Calculated properties

A surface Hf atom (bonded to 4 O and 2 F, and to Cl of the adsorbate; 0.9 Å below the adsorbate-free surface's top heavy atom) beside reacted SiCl4 (split into Cl3Si (on Hf and O) and Cl (on Hf)) on fluorinated monoclinic HfO2(001), with 7.6 bridging F per nm² (coverage 0.95 per nm²) was studied in r²SCAN on r²SCAN+rVV10 geometries (remark: one of several forms of this termination; the surface is metastable, as it has a lower form; other products may be lower), where its ground-state Bader charge of Hf equals 2.67 e and its Hf Bader charge (core-hole state, incl. hole charge) equals 2.80 e.

Within r²SCAN+rVV10, perovskite BaZrO3 with 6 Sn for Zr in 8 formula units (one quasi-random cell, stress-free, space group P4/mmm) (remark: not checked against measurements) is found to have an average length of the bonds to barium of 2.927 Å, a d_min of Ba bonds of 2.897 Å, an ECoN(Ba) of 12.0, a largest barium shift from the ideal position of 0.03 Å, an average length of the bonds to tin of 2.064 Å and a d_min of Sn bonds of 2.044 Å.

the reaction HCOOH* → HCO* + OH* on Ir(211) precovered with 1.6 hfac per nm² (1.82 nm² cell, hfac: hexafluoroacetylacetonate) was studied in optB88-vdW//rev-vdW-DF2 (remark: the same calculation in rev-vdW-DF2 missed its lab check on clean surfaces' barriers; the barrier may be too high, as the path starts above the reactants' lowest state; any barrier to entering the layer is left out), where its ETS − E(gas-phase reactant) equals -0.48 eV.

Within r²SCAN, rutile-phase GeO2 (space group P42/mnm) with 4.17% of the Ge atoms replaced by Ta (1.5×10²¹ cm⁻³) (non-SOC calculation, ordered array of neutral impurities, host at its undoped r2SCAN lattice constants) (remark: not checked against measurements; dopant states pin the Fermi level, so the carrier count is an estimate) is found to have a band velocity relative to the undoped band's (corrected for the array's band folding, conduction band, at the level that 0.5 electrons per dopant would reach) of 0.96, a spectral weight kept by the unfolded band (conduction band, at the level that 0.5 electrons per dopant would reach) of 95 %, a share of the band on Ta (conduction band, at the level that 0.5 electrons per dopant would reach) of 0.4 % and a share of the band on the replaced atom before doping (conduction band, at the level that 0.5 electrons per dopant would reach) of 2.4 %.

Within RPBE on r²SCAN geometries, Pt migration by the vacancy mechanism in HfC (Fm-3m) (on Hf's site, paired with a vacancy of Hf) (remark: not checked against measurements; an upper bound; activation energies built on it missed their lab check) is found to have a migration barrier in all three dimensions of 5.78 eV and a peak energy of the highest impurity–vacancy exchange step, measured from the most strongly bound impurity–vacancy pair of 4.00 eV.

Within r²SCAN, Ga on Al's site at the perfect basal screw dislocation in AlN (P63mc) (Burgers vector 1/3⟨11-20⟩, line along ⟨11-20⟩, core structure: shuffle set, in the middle of a six-membered ring, one defect per 12.4 Å of line) is found to have a Ga nearest-neighbour distance at the dislocation core (q = 0) of 1.97 Å, a net atomic charge of Ga at the dislocation core from Löwdin population analysis, charge state 0 of 0.86 e, a lowest-energy site to core center distance (q = 0) of 1.3 Å and an excess Voronoi cell volume in the defect-free core at its preferred segregation site (charge state 0) of 3.4 %.

Within r²SCAN, an In atom (neighbours O at 2.07, 2.12, 2.17, 2.20, 2.45 and 2.48 Å; nearest metal Ga at 3.09 Å; 4.79 Å from the defect) at an O vacancy holding one H (charge 0; as H on metal; the missing O was bonded to 2 In and 2 Zn; nearest metals In at 2.0 Å, Zn at 2.1 Å, In at 2.2 Å, Zn at 2.2 Å and Zn at 3.5 Å) in amorphous 1:1:2 indium-gallium-zinc oxide (remark: not checked against measurements; a learned potential made the glass; this method's Ga and In couplings were 30 to 70% too small in two measured radicals; the isotropic part lacks core polarization; this form is never the stable one in HSE06) is found to have an isotropic hyperfine parameter a for In-115 of 75.2 MHz, a smallest-magnitude principal value of the ¹¹⁵In hyperfine tensor of 73.9 MHz, a second-strongest principal hyperfine coupling to the indium-115 nucleus of 74.1 MHz and a principal hyperfine parameter Aii of ¹¹⁵In (largest in magnitude) of 77.5 MHz.

The complex formed by a chlorine substitutional on oxygen and a carbon substitutional on oxygen in α-Al2O3 (charge 0, spin 1/2, about C1 symmetry, nucleus: Cl with 4 Al at 2.15 to 2.28 Å, part of the defect, 2.62 Å from the atom with the most spin) was studied in HSE06, where its quadrupolar coupling constant CQ of chlorine-35 equals 13.1 MHz, its electric field gradient asymmetry parameter equals 0.55, its integrated spin magnetization in the atom's Voronoi volume equals 0.058 electrons, its s-orbital spin population in the atom's PAW sphere equals 0.007 electrons, its PAW-sphere p spin population of the atom equals 0.025 electrons and its d-projected spin magnetization within the atom's PAW sphere equals 0.012 electrons.

an As dangling bond (backed by two Ga and one As) with added F near the interface of Al2O3 on As-terminated GaAs(001) (in the GaAs layer, 1.2 Å from its lower arsenic-terminated (001) boundary with Al2O3 (interface 2)) was studied in HSE06 (remark: one site in one model; shallow levels aren't counted; a lower structure may be missing; the passivant doesn't stay bonded at the defect; the defect moves or rebonds away from this site; its depth differs with its charge), where its preferred charge state in the p-type limit (Fermi level at the GaAs VBM) equals 0.00 e and its equilibrium charge state with EF at the conduction band edge of GaAs equals -2 e.

Within optB88-vdW on rev-vdW-DF2 geometries, an ordered monolayer of the thiol C10H5F17S (R-SH → RS* + ½ H2, R = 1H,1H,2H,2H-perfluorodecyl) on unmodified copper (110) (Γ = 3.19 molecules nm⁻², 2/cell) (remark: not checked against measurements; without the metal adatoms that real thiolates bind; a thicker slab binds a little more weakly) is found to have a per-molecule reaction energy ΔEr (from the uncoated surface and gaseous reactant, ΔEr < 0 favorable) of -2.61 eV.

Within r²SCAN, Mg on In's site next to N on O's site in bixbyite In2O3 (Ia-3) (charge +2, C1 symmetry, local vibrational mode: the highest of 2, mainly a stretch of O-N) (remark: its lab check passed, but had no case like this) is found to have a Δω_harm (¹⁴N → ¹⁵N at the defect N) of -25.4 cm^-1 and a harmonic isotopic shift on replacing ¹⁶O with ¹⁸O at a site 1.26 Å from the defect's N of -36.1 cm^-1.

the aqueous conversion of [Cr(C6H6O7)(H2O)4]⁺ (octahedral, quartet, ligand bound by 1 alcohol O and 1 carboxyl O, protonated at carboxyl O ×2) to [Cr(C6H6O7)(H2O)3]⁺ (octahedral, quartet, ligand bound by 1 alcohol OH and 2 carboxyl O, protonated at carboxyl O and coordinated alcohol O) (balanced by liquid water; ligand, in any protonation state: citrate) was studied in r²SCAN-D4/SMD//B3LYP-D4 with no outer waters (remark: not checked against measurements), where its standard Gibbs energy difference (products − reactants) at 25 °C equals -10.7 kJ/mol.